formula; method; remark; result
stack of two SnSb2Te4 monolayers; r2SCAN+rVV10; -; "normal traction–separation stiffness 31.3 GPa/nm; interlayer shear stiffness 17.1 GPa/nm; vdW gap between facing atomic planes 2.93 Å"
stack of two LuOI monolayers; r2SCAN+rVV10; this method failed a lab check: normal stiffness; normal traction–separation stiffness 39.1 GPa/nm
stack of two TaFeTe4 monolayers; r2SCAN+rVV10; -; "normal traction–separation stiffness 53.5 GPa/nm; interlayer shear stiffness 18.2 GPa/nm; vdW gap between facing atomic planes 2.82 Å"
bilayer La2TeI2; r2SCAN+rVV10; this method failed a lab check: normal stiffness; normal traction–separation stiffness 28.5 GPa/nm
stack of two CoTe monolayers; r2SCAN+rVV10; -; "normal traction–separation stiffness 42.9 GPa/nm; interlayer shear stiffness 29.1 GPa/nm; vdW gap between facing atomic planes 3.10 Å"
bilayer As2Te3; r2SCAN+rVV10; -; "normal traction–separation stiffness 35.2 GPa/nm; interlayer shear stiffness 11.7 GPa/nm; vdW gap between facing atomic planes 3.12 Å"
stack of two RhTeCl monolayers; r2SCAN+rVV10; this method failed a lab check: normal stiffness; normal traction–separation stiffness 45.6 GPa/nm
bilayer GeS; r2SCAN+rVV10; this method failed a lab check: normal stiffness; normal traction–separation stiffness 81.6 GPa/nm
stack of two Ta2S monolayers; r2SCAN+rVV10; -; "normal traction–separation stiffness 95.3 GPa/nm; interlayer shear stiffness 63.0 GPa/nm; vdW gap between facing atomic planes 2.37 Å"
stack of two HgI2 monolayers; r2SCAN+rVV10; this method failed a lab check: normal stiffness; normal traction–separation stiffness 27.8 GPa/nm
stack of two SiH monolayers; r2SCAN+rVV10; this method failed a lab check: normal stiffness; normal traction–separation stiffness 22.6 GPa/nm
bilayer SiSb2Te4; r2SCAN+rVV10; -; "normal traction–separation stiffness 34.0 GPa/nm; interlayer shear stiffness 10.4 GPa/nm; vdW gap between facing atomic planes 3.01 Å"
stack of two CuTe2Cl monolayers; r2SCAN+rVV10; this method failed a lab check: normal stiffness; normal traction–separation stiffness 59.8 GPa/nm
bilayer TaFeSe3; r2SCAN+rVV10; -; "normal traction–separation stiffness 55.6 GPa/nm; interlayer shear stiffness 20.1 GPa/nm; vdW gap between facing atomic planes 2.17 Å"
bilayer AgNH3Br; r2SCAN+rVV10; this method failed a lab check: normal stiffness; normal traction–separation stiffness 49.9 GPa/nm
stack of two In2Se5 monolayers; r2SCAN+rVV10; -; "normal traction–separation stiffness 60.8 GPa/nm; interlayer shear stiffness 19.5 GPa/nm; vdW gap between facing atomic planes 2.59 Å"